Simulation summary

1T-PtS2 [P-3m1] | DFT-r2SCAN | formation energy -0.45 eV/atom; vs lab value: formation enthalpy = -26 kcal/mol, or -0.376 eV/atom (298 K)
NiCu$_{2}$TeO$_{6}$ [I2$_{1}$2$_{1}$2$_{1}$, No. 24], element: Cu | PBEsol+U+V (U and V by linear response) | largest moment of an atom by PBEsol+U+V 1.69 μB
CdHg$_{2}$Te$_{2}$S [Cmc2$_{1}$, No. 36], F$_{i}$ | r2SCAN+rVV10 | volume that one added F atom takes up -3.4 Å³ | change of the cell's net moment with one F atom added 0.00 μB
Li$_{18}$AgTa$_{17}$O$_{36}$ (lithium silver tantalum oxide) [Amm2, No. 38] | DFT-r2SCAN | density 9.35 g/cm³ | energy above competing phases 76 meV/atom | cohesive energy 6.24 eV/atom
L12 NbZn3 [Pm-3m] | DFT-PBEsol | shear modulus 83 GPa | Young's modulus 207 GPa
FeAl (iron monoaluminide) [P4/mmm, No. 123] | DFT-r2SCAN | magnetisation 0.00 T | size of the spin polarisation at Fermi level 0.00 %
Gd$_{3}$AlO$_{6}$ (gadolinium aluminum oxide) [Cmc2$_{1}$, No. 36] | DFT-r2SCAN | formation energy -3.64 eV/atom
Au$_{4}$Al intermetallic [P2$_{1}$3, No. 198], nonmagnetic calculation | DFT-r2SCAN | density 15.93 g/cm³ | cohesive energy 3.67 eV/atom | states at Fermi level 0.282 per eV per atom; vs lab value: Au4Al (cubic): density = 16.38 g/cm³ (X-ray density from lattice constant)